With r²SCAN-D4//ωB97X-D3(BJ), we obtain for the gas-phase dissociative electron attachment e⁻ + AlMe2(OMe) → AlMe2 + OCH3⁻ (remark: not checked against measurements) a thermochemical threshold energy at 0 K of 3.33 eV.
Calculations on the gas-phase DEA reaction H2CS + e⁻ → CH2 + S⁻ with PBE0-D3(BJ)//ωB97X-D3(BJ) (remark: not checked against measurements) yield a thermochemical threshold energy at 0 K of 3.40 eV.
With B2GP-PLYP-D3(BJ)//ωB97X-D3(BJ), we obtain for the gas-phase ion-pair formation e⁻ + AlCl(SMe) → AlCl⁺ + SMe⁻ + e⁻ (remark: not checked against measurements) a thermochemical threshold energy at 0 K of 9.21 eV.
With r²SCAN-D4//ωB97X-D3(BJ), we obtain for dissociative electron ionisation of an isolated MgCl(NCO) molecule into MgCl⁺, neutral NCO and 2 outgoing electrons (remark: not checked against measurements) a thermochemical threshold energy at 0 K of 12.34 eV.
With CCSD(T)//ωB97X-D3(BJ), we obtain for the gas-phase ion-pair formation e⁻ + ZnHI → ZnH⁺ + I⁻ + e⁻ (remark: not checked against measurements) a thermochemical threshold energy at 0 K of 8.32 eV.
With ωB97M-V//ωB97X-D3(BJ), we obtain for the fragmentation of an isolated Ru(C4H6)(CO)2 molecule into Ru(C4H6)(CO)⁻ and CO upon electron attachment (ligand: butadiene) (remark: not checked against measurements) a thermochemical threshold energy at 0 K of 0.91 eV.
Calculations on dissociative electron capture by Rh(C2H4) in the gas phase to form Rh⁻ and C2H4 with ωB97M-V//ωB97X-D3(BJ) (remark: not checked against measurements; an atom's spin-orbit lowering may be too small) yield a thermochemical threshold energy at 0 K of 0.83 eV.
With B2GP-PLYP-D3(BJ)//ωB97X-D3(BJ), we obtain for the OH⁺ + ZnH + 2e⁻ fragmentation channel of gas-phase ZnH(OH) under electron impact (remark: not checked against measurements) a thermochemical threshold energy at 0 K of 17.28 eV.
Calculations on ion-pair dissociation of gaseous SrH into Sr⁺ and H⁻ by electron impact with ωB97M-V//ωB97X-D3(BJ) (remark: not checked against measurements) yield a thermochemical threshold energy at 0 K of 6.64 eV.
Calculations on the gas-phase dissociative ionization e⁻ + CF2=CFCH=CH2 → CH2CHCCF2⁺ + F + 2 e⁻ (parent molecule: 1,1,2-trifluoro-1,3-butadiene) with ωB97M-V//ωB97X-D3(BJ) yield a thermochemical threshold energy at 0 K of 13.33 eV.
With B2GP-PLYP-D3(BJ)//ωB97X-D3(BJ), we obtain for the gas-phase dissociative electron attachment e⁻ + nPrCHO → CH3CH2CHCHO⁻ + H (parent molecule: butanal) (remark: not checked against measurements) a thermochemical threshold energy at 0 K of 2.09 eV.
Calculations on the gas-phase ion-pair formation e⁻ + WO2(OEt)2 → WO2(OEt)⁻ + OEt⁺ (rearranged) + e⁻ with ωB97M-V//ωB97X-D3(BJ) (remark: not checked against measurements) yield a thermochemical threshold energy at 0 K of 8.71 eV.